{"formula": "Cs2I5Br", "sg": "R3m", "xc": "r2SCAN+rVV10", "calculated band-gap energy [eV]": 1.8}
{"formula": "SnSe (tin selenide)", "sg": "Pnma", "xc": "a calculation of effective masses (r2SCAN on HSE06+D3's structure, without spin-orbit coupling)", "average effective mass of holes [mₑ]": 0.16, "electron density-of-states effective mass [mₑ]": 0.50, "lightest principal electron mass [mₑ]": 0.06, "maximum directional electron effective mass [mₑ]": 1.57, "splitting between the lowest and next conduction bands at the conduction band minimum [eV]": 2.67, "hole density-of-states effective mass [mₑ]": 0.37, "experiment": "hole mass = 0.15 m_e (orthorhombic, density-of-states)"}
{"formula": "LuCoAl₅", "sg": "P4/mmm", "xc": "DFT-PBEsol", "electrical resistivity of a square nanowire 8 nm wide at 300 K [μΩ cm]": 19.7}
{"formula": "Li₂AgAl₂", "sg": "R3̄m", "xc": "DFT-r2SCAN", "crystallographic density Dx [g/cm3]": 3.84, "decomposition energy (negative if stable) [meV per atom]": -11, "cohesive energy [eV per atom]": 2.87, "density of states at the Fermi energy [per eV per atom]": 0.17}
{"formula": "NaAlTe₂", "sg": "I4/mcm", "xc": "r2SCAN+rVV10", "min. optical phonon freq. [cm^-1]": 62, "highest phonon frequency at Γ with the non-analytical term correction [cm^-1]": 346, "frequency of Na vibrating in phase with its periodic images [cm^-1]": 97}
{"formula": "inverse spinel magnesium gallate", "sg": "Imma", "xc": "DFT-HSE06", "volume [Å³/atom]": 10}
{"formula": "Tl₂SnO₃", "sg": "Pnma", "xc": "DFT-HSE06", "calculated band-gap energy [eV]": 2.2}
{"formula": "InCrS₃", "sg": "R3c", "xc": "r2SCAN+rVV10", "ΔHf [eV per atom]": -0.9}
{"formula": "LaRePO", "sg": "P4/nmm", "xc": "DFT-PBEsol", "Allen–Dynes logarithmic average frequency [meV]": 11.4, "λL (clean limit) [nm]": 70, "clean-limit coherence length [nm]": 93, "relative width of the superconducting gap distribution on the Fermi surface [%]": 100, "λ⟨ω²⟩ [meV²]": 213}
{"formula": "LiCaAl₂Si₂", "sg": "P6₃/mmc", "xc": "DFT-PBEsol", "crystallographic density Dx [g/cm3]": 2.20, "density of states at the Fermi energy [per eV per atom]": 0.26}
{"formula": "Ag₃Hg₂Ga₃Se₈", "sg": "P2", "xc": "r2SCAN+rVV10", "maximum eigenvalue of the hole effective-mass tensor [mₑ]": 1.66, "VB1–VB2 splitting at the VBM [eV]": 0.16, "smallest splitting between the lowest and next conduction bands near the conduction band minimum [eV]": 1.04, "smallest energy separation to the next band among states near the valence band maximum [eV]": 0.04}
{"formula": "Ni₂ZrSb", "sg": "P6₃/mmc", "xc": "DFT-r2SCAN", "net spin moment [μB/atom]": 0.0}
{"formula": "YAgAl₂", "sg": "R3̄m", "xc": "DFT-r2SCAN", "volume [Å³/atom]": 19}
{"formula": "ordered Sn₀.₅Si₀.₅F₃", "sg": "P3", "xc": "DFT-r2SCAN", "net spin moment [μB/atom]": 0.0}
{"formula": "KSbP2S6", "sg": "P21", "xc": "DD-RSH-CAM with spin-orbit coupling", "calculated bandgap difference (lowest direct − fundamental, DD-RSH-CAM) [eV]": 0.08}
{"formula": "PaWB₂", "sg": "Pnma", "xc": "DFT-r2SCAN", "signed spin polarisation of the current (majority +, minority −) [%]": 0.0, "minimum directional plasma frequency [eV]": 1.91, "largest principal value of the plasma frequency tensor [eV]": 2.64, "resistivity–mean free path product [10⁻¹⁶ Ω m²]": 20.1, "ρλ along the best axis [10⁻¹⁶ Ω m²]": 16.2, "worst-axis ρλ product [10⁻¹⁶ Ω m²]": 27.8}
{"formula": "La₄Si₃", "sg": "I4̄3d", "xc": "PBEsol, quasi-harmonic to first order", "mean linear thermal expansivity at 300 K calculated with the PBEsol functional [ppm/°C]": 9.6, "mean linear CTE (300–1000 K, PBEsol) [ppm/°C]": 9.6, "mode-averaged Grüneisen parameter at 300 K calculated with the PBEsol functional": 1.05, "αV BT (300 K, PBEsol) [MPa/K]": 1.54}
{"formula": "LiVIrGa", "sg": "F4̄3m", "xc": "r2SCAN+rVV10", "volume [Å³/atom]": 13}
{"formula": "Tl₂HgHfSe₄", "sg": "C2/c", "xc": "r2SCAN, averaged at 300 K", "average effective mass of holes [mₑ]": 0.31}
{"formula": "LiBi(IO₃)₄", "sg": "Cc", "xc": "r2SCAN+rVV10", "net spin moment [μB/atom]": 0.0}
{"formula": "TaNBr", "sg": "Pmmn", "case": "compare: mixture", "xc": "DFT (LDA)", "volume in the local-density approximation [Å³/atom]": 18.27, "formation energy in the local density approximation [eV per atom]": -1.194}
{"formula": "SrCuScS₃", "sg": "Cmcm", "xc": "DFT-r2SCAN", "volume [Å³/atom]": 20}
{"formula": "Th₃CdN", "sg": "Pm3̄m", "xc": "DFT-PBEsol", "volume [Å³/atom]": 24}
{"formula": "Ti₆Ru₇Sb₃", "sg": "P3m1", "xc": "DFT-r2SCAN", "signed spin polarisation of the current (majority +, minority −) [%]": 0.0, "minimum directional plasma frequency [eV]": 0.96, "largest principal value of the plasma frequency tensor [eV]": 1.22, "resistivity–mean free path product [10⁻¹⁶ Ω m²]": 45.4, "ρλ along the best axis [10⁻¹⁶ Ω m²]": 45.1, "worst-axis ρλ product [10⁻¹⁶ Ω m²]": 46.0}